Calculated properties

When the reaction TiCpCl3* → TiCpCl2* + Cl* on Al-terminated Al3Ti(110) is calculated with rev-vdW-DF2, the Ti-Cl distance in the transition state (breaking bond) is 3.10 Å, the magnitude of the transition state's imaginary frequency (rigid slab) is 79 cm-1, the net Bader charge on the adsorbate in the transition state is -1.00 e and the zero-point correction to the forward barrier is 0.00 eV.
When the reaction Ru(tmm)(CO)3 → Ru(tmm)(CO)2* + CO (Ru(tmm)(CO)3 = tricarbonyl(trimethylenemethane)ruthenium) at a full inhibitor layer of butylphosphonic acid (bound by BuPO3H2 + OH* → PC4H10O3* + H2O; 5.6 per nm²), less one molecule per cell, on Cu₂O(100) with 5.6 bridging OH/nm² (model of native copper oxide) (1.43 nm² surface unit cell, gas-phase pressure of 10 Pa) is calculated with transition-state theory on rev-vdW-DF2//r²SCAN+rVV10 (remark: not checked against measurements; a structure isn't fully relaxed; a surface atom is drawn up, over an unknown barrier; from a constrained structure, not a true saddle; the reference layer relaxed to a lower form; with estimated vibrations), the Arrhenius activation energy of the reaction from the adsorbed state (250 °C) is 4.11 eV, the log10 of the rate constant of the reaction from the adsorbed state in s⁻¹ (250 °C) is -27.2 and the log10 of the reaction probability per collision (250 °C) is -40.6.
When interstitial C in α-quartz SiO2 (space group P3221) (charge +1, spin 1/2, about C1 symmetry, nucleus: O with 1 C at 1.17 Å, part of the defect and with the most spin) is calculated with hybrid DFT (HSE06) (remark: a lower, rearranged state exists), the isotropic ¹⁷O hyperfine coupling a is -29.0 MHz, the axial ¹⁷O hyperfine coupling b (A∥ = a + 2b) is -78.3 MHz, the quadrupole coupling eQVzz/h of ¹⁷O is -3.98 MHz, the field-gradient asymmetry η is 0.46, the net spin on the atom (in its Voronoi cell) is 0.456 electrons and the net s spin on the atom (in its PAW sphere) is 0.006 electrons.
We ran DFT (r2SCAN) on polar orthorhombic (Pca21) ZrO2 with Ce on 6.25% of the cation sites ((111) film at -3% biaxial strain, one quasi-random Zr30Ce2O64 cell, uniform polarization reversal with the polar and spacer layers swapping roles) (remark: the same calculation in r2SCAN+rVV10 missed its lab check; real films switch at far lower fields) and found that its intrinsic coercive field from the path's steepest slope (forward) is 7.9 MV/cm and its intrinsic coercive field from the path's steepest slope (backward) is 7.9 MV/cm.
We ran r²SCAN+rVV10//rev-vdW-DF2 on PF₃ adsorbed on the Rh (211) facet (remark: the same calculation in rev-vdW-DF2 missed its lab check on binding energies; the slab's lower magnetic state isn't used) and found that its harmonic free energy of adsorption at 10 Pa (200 °C) is -1.01 eV, its harmonic free energy of adsorption at 10 Pa (300 °C) is -0.76 eV and its harmonic free energy of adsorption at 10 Pa (400 °C) is -0.52 eV.
We ran optB86b-vdW on r²SCAN geometries on Au on Ti's site in Ti5Si3 (space group P63/mcm) (the lowest of the inequivalent sites) (remark: not checked against measurements) and found that its solution energy (against bulk Au and bulk Ti) is 1.23 eV.
We ran scalar-relativistic Hartree-Fock on a two-atom system of uncharged Rb and Sn in free space (energies in the center-of-mass system, collision at zero impact parameter, lowest state found) (remark: not checked against measurements) and found that its distance of closest approach (at 1000 eV) is 0.689 Å and its distance of closest approach (at 3000 eV) is 0.4829 Å.
When Sn adatom on free-standing 1H-TaS₂ monolayer with a Ta monovacancy (adsorption configuration, supercell of 47 atoms excluding the adatom) is calculated with rev-vdW-DF2, the work function (on the atom's side) is 5.72 eV.
We ran DFT (LDA) on wurtzite Zn₀.₆₇Mg₀.₃₃O alloyed with Ca at 4.17% of the cation sites (fully relaxed, single Zn₃₀Mg₁₆Ca₂O₄₈ SQS) (remark: the same calculation in r2SCAN+rVV10 missed its lab check) and found that its optical permittivity perpendicular to c is 3.95 and its optical permittivity along c is 4.03.
When a Zn atom (bonded to 5 O; to 4 O without the defect; 3.11 Å from the defect) at interstitial H (charge -1; as a hydroxyl; nearest metals Ga at 2.4 Å, In at 2.6 Å, Zn at 2.7 Å, In at 2.7 Å and In at 2.9 Å) in amorphous In-Ga-Zn-O (In:Ga:Zn = 3:1:2) is calculated with LAK on r²SCAN geometries (remark: such values missed their lab check; a learned potential made the glass; metals trap two of the electrons, and in HSE06 such forms are almost never as stable as charge +1; includes a lasting rearrangement of the glass), the quadrupole coupling C_Q of ⁶⁷Zn is 23.3 MHz.
We ran rev-vdW-DF2 on the surface reaction MoF₂_ads → MoF_ads + F_ads on Mo(110) with 6.2 × 10¹⁴ cm⁻² of preadsorbed O (surface cell area 1.12 nm²) (remark: the layer rearranges into a higher form than its reference, and a lower one may exist) and found that its Mo-F distance in the transition state (breaking bond) is 2.64 Å, its magnitude of the transition state's imaginary frequency (rigid slab) is 157 cm-1, its net Bader charge on the adsorbate in the transition state is -0.29 e and its zero-point correction to the forward barrier is -0.02 eV.
We ran DFT (r2SCAN) on a Ga atom (with a share of the trapped electrons; neighbours O at 1.86, 1.92 and 1.96 Å; nearest metal Zn at 2.57 Å; 1.54 Å from the defect) at an O vacancy (charge 0; the missing O was bonded to 1 Ga and 2 Zn; nearest metals Ga at 1.5 Å, Zn at 1.6 Å, Zn at 2.0 Å, Zn at 3.5 Å and Zn at 3.6 Å) in amorphous In-Ga-Zn oxide (In:Ga:Zn = 1:1:2) (remark: not checked against measurements; a learned potential made the glass; with the core hole its sign may differ) and found that its initial-state Ga 1s binding-energy shift (relative to its element's mean in the defect-free film) is 0.28 eV and its initial-state Ga 1s binding-energy shift (relative to the same atom without the defect) is 0.40 eV.
We ran TASK on H interstitial near the amorphous Al₂O₃/amorphous In₃GaZn₂O₈ interface (within amorphous In₃GaZn₂O₈, 2.8 Å off interface 1, attached to 1 O in charge state q = +1, to 1 In and 1 Zn in charge state q = -1) (remark: one site in one model; shallow levels aren't counted; its depth differs with its charge) and found that its stable charge across the gap of amorphous In3GaZn2O8 is 1 e.
When Hacac adsorbed on Al-terminated θ-CuAl2(001) (Hacac: acetylacetone (enol)) is calculated with rev-vdW-DF2 (remark: this method missed its lab check on binding energies), the harmonic free energy of adsorption at 10 Pa (200 °C) is -0.49 eV, the harmonic free energy of adsorption at 10 Pa (300 °C) is -0.18 eV and the harmonic free energy of adsorption at 10 Pa (400 °C) is 0.13 eV.
We ran DFT (r2SCAN) on a free-standing wire, 0.44 nm across and running along [010], of titanium disilicide (space group Fddd) (crystal axes a, b, c in increasing length, each repeating unit containing 9 atoms as Ti₃Si₆) (remark: not checked against measurements; partly reconstructed from the ideal cut; magnetic here, unlike the bulk, perhaps spuriously) and found that its excess energy over the bulk crystal (0 K) is 1.417 eV/atom and its excess energy per nominal surface area (0 K) is 1.79 J/m².
We ran rev-vdW-DF2 on the elementary step Ru(PF₂)₂(PF₃)* + * → Ru(PF₂)(PF₃)* + PF₂* on Ru(0001) and found that its Ru-P distance in the transition state (breaking bond) is 3.10 Å, its magnitude of the transition state's imaginary frequency (rigid slab) is 59 cm-1, its net Bader charge on the adsorbate in the transition state is -0.37 e and its zero-point correction to the forward barrier is -0.01 eV.
When a free-standing wire, 0.93 nm across and running along [10-10], of cobalt metal (space group P6₃/mmc) (temperature 300 K, axial current flow, 28 atoms in the 1D unit cell) is calculated with DFT-PBEsol (remark: not checked against measurements), the ballistic conductance (Fermi level shifted by -0.2 eV) is 7.04 G₀, the ballistic conductance (Fermi level shifted by -0.1 eV) is 7.37 G₀, the ballistic conductance (Fermi level shifted by +0.1 eV) is 7.68 G₀ and the ballistic conductance (Fermi level shifted by +0.2 eV) is 7.68 G₀.
When a Mg dopant on a C site in zincblende carborundum (q = +4, Mg relaxed off-site to a vacancy–interstitial-like geometry, no electron–phonon scattering, defect density 1e20 cm⁻³) is calculated with HSE06 (partly with r²SCAN force constants) + T-matrix and Boltzmann transport (remark: the same calculation in r2SCAN missed its lab check on dopants that give free carriers; the defect's scattering is probably a little low; from a small supercell, whose images affect the defect strongly), the mean phonon-defect scattering rate from the force-constant change alone (2 THz) is 0.98 ns⁻¹, the mean phonon-defect scattering rate from the force-constant change alone (3 THz) is 10 ns⁻¹, the mean phonon-defect scattering rate from the force-constant change alone (4 THz) is 230 ns⁻¹, the mean phonon-defect scattering rate from the force-constant change alone (6 THz) is 130 ns⁻¹, the mean phonon-defect scattering rate from the force-constant change alone (8 THz) is 160 ns⁻¹ and the mean phonon-defect scattering rate from the force-constant change alone (12 THz) is 150 ns⁻¹.
We ran LAK on a V_O defect in the TiN(001)–a-Ta₂O₅–TiN(001) sandwich (at interface 1, 2.1 Å away from the last atomic plane of the electrode, bonded to 2×Ta and 1×Ti, 8.6×10¹³ cm⁻²) (remark: one site in one model) and found that its number of Bader electrons that the electrode gains from the defect is 0.17.
When RhCp(CO)2 adsorbed on Si-terminated MnP-type RhSi(011) (axes b < a < c) is calculated with r²SCAN+rVV10//rev-vdW-DF2 (remark: the same calculation in rev-vdW-DF2 missed its lab check; some starts fell apart, so it may be short-lived), the adsorption energy (negative if bound) is -2.22 eV and the formation energy (against Rh(s), CH4(g), H2O(g) and H2(g)) is 9.23 eV.
We ran r²SCAN on HSE06 geometries on the H–C complex (Hᵢ–C_N) in sinoite (disilicon dinitride oxide) (defect charge -1, electron spin 1/2, point symmetry ~C1) (remark: this charge is never the stable one) and found that its net spin on all the C atoms is 0.35 electrons, its net spin on all the H atoms is 0.35 electrons, its net spin on all the N atoms is 0.09 electrons, its net spin on all the O atoms is 0.08 electrons and its net spin on all the Si atoms is 0.12 electrons.
We ran DFT-PBEsol on the band of the bend of SiH bonded to three Si (mixed with the bend of SiH bonded to Ge and two Si; one mode per cell) at the reacting site before the step SiH2Cl2(g) → SiHCl2* + H* (at two bonded surface atoms (bare Ge and bare Ge)) on otherwise H-covered Si(110) (1.3 nm² cell) and found that its harmonic wavenumber is 601 cm-1.
When wurtzite AlN co-doped with 2.08% C and 2.08% O on the anion sublattice (σ = 0, Al₄₈CN₄₆O supercell, monodomain) is calculated with DFT-PBEsol (remark: not checked against measurements), the piezoelectric constant e33 is 1.41 C/m², the piezoelectric constant e31 is -0.66 C/m², the piezoelectric constant e15 is -0.32 C/m² and the piezoelectric constant e31,f of a clamped film is -1.11 C/m².
We ran PBE0-D3(BJ) on the gas-phase reaction ZrCl4 + NH3 → ZrCl3(NH2) + HCl and found that its magnitude of the transition state's imaginary frequency is 79 cm-1, its N-H distance in the transition state (breaking bond) is 1.723 Å, its Zr-Cl distance in the transition state (breaking bond) is 3.202 Å, its Cl-H distance in the transition state (forming bond) is 1.348 Å and its Zr-N distance in the transition state (forming bond) is 2.056 Å.